DFT (r2SCAN) gives a (110)-oriented surface of monoclinic Ru3Ba2O10 in C2/m, No. 12 a surface energy of 0.8 J/m2.